crystal  functional  surface energy [J/m²]
alpha-trilithium hexahydroaluminate (10-10) surface  r2SCAN+rVV10  0.59